DFT results

## carbon (C) (Fd-3m, cubic), interstitial cobalt atom, minimum-energy geometry along the jump path
HSE results
remark: a rival form or path lies close; the same calculation in r2SCAN missed its lab check
principal value of the isotropic elastic dipole tensor, P, for q = +1 and EF = E_VBM (positive = expansive): 40.0 eV

## the Σ19 (32-50)[0001] symmetric tilt grain boundary in hcp Zr
r²SCAN results
remark: this method missed its lab check; r2SCAN puts another bulk phase lower; a lower structure may exist; may depend on the cell's size
grain boundary energy per unit area: 0.505 J m-2
excess volume per unit area: 0.04 angstrom

## amorphous 2:1:1 indium-gallium-zinc oxide, O atom (bonded to 2 In, 1 Ga and 1 Zn; 2.89 Å from the defect) at an O vacancy holding one H (charge -1; as H on metal; the missing O was bonded to 3 In and 1 Zn; nearest metals Zn at 1.9 Å, In at 2.2 Å, In at 2.2 Å, In at 2.8 Å and Zn at 3.5 Å)
r²SCAN results
remark: not checked against measurements; a learned potential made the glass; it may ionize in a larger cell; metals trap two of the electrons, and in HSE06 such forms are almost never as stable as charge +1; without the cell's charged background, about 0.2 eV higher per unit of positive charge; with the core hole its sign may differ
initial-state O 1s binding energy relative to the average for oxygen in the defect-free film: -0.27 eV
defect-induced initial-state shift in the O 1s binding energy of the same atom: -0.14 eV

## amorphous 2:3:1 indium-gallium-zinc oxide, Ga atom (neighbours O at 1.87, 1.89, 1.92 and 2.00 Å; H at 1.68 Å; nearest metal Ga at 2.94 Å; 1.68 Å from the defect) at an O vacancy holding two H (charge +2; as one H on metal and a hydroxyl; the missing O was bonded to 1 In and 2 Ga; nearest metals Ga at 2.0 Å, In at 2.0 Å, Ga at 2.5 Å, Zn at 3.5 Å and Ga at 3.5 Å)
LAK on r²SCAN geometries results
remark: such values missed their lab check; a learned potential made the glass
⁷¹Ga C_Q: 16.0 MHz
quadrupolar asymmetry parameter ηQ: 0.53

## otherwise H-covered Si0.75Ge0.25(001)-2×1, strained to the lattice of Si (−1.0%), reaction Si2H6(g) → SiH3* + SiH3* (dissociative adsorption) at the two atoms of one dimer (bare Si and bare Si), 2.36 nm² cell
r²SCAN+rVV10 results
remark: one random arrangement of the alloy
minimum length of the two newly formed Si-Si bonds in the product state: 2.33 angstrom
length of the longer of the two new Si–Si bonds in the product: 2.34 angstrom

## GeO2 in non-crystalline form, reaction Ge-O + H2O → Ge-OH + H-O of one molecule with one Ge-O bond, at a typical Ge–O–Ge linkage of 132°, breaking bond 1.75 Å, target Ge bonded to 4 O, leaving O to 2 Ge
rev-vdW-DF2 on r²SCAN+rVV10 geometries results
remark: the same calculation in r2SCAN+rVV10 missed its lab check on reaction energies; a learned potential made the glass; the attacked bond doesn't fully break
ΔE_rxn (vs. free molecule + empty glass, negative = favourable): 0.23 eV

## bare monoclinic HfO2(001), ordered monolayer of the alcohol C12H26O (R-OH → RO* + H*, R = dodecyl, H* on a surface anion), 3.79 molecules per nm², 1 per cell
optB88-vdW on rev-vdW-DF2 geometries results
remark: this kind of calculation missed its lab check; such changes were mostly too negative
ΔWF upon coating (vacuum-level offset, band bending not included): -1.54 eV

## step in which adsorbed CHC(O)O and adsorbed O react to give adsorbed CC(O)O and adsorbed OH on Ru(10-15)
rev-vdW-DF2 results
remark: this method missed its lab check
activation barrier from reactants adsorbed at infinite separation: 1.67 eV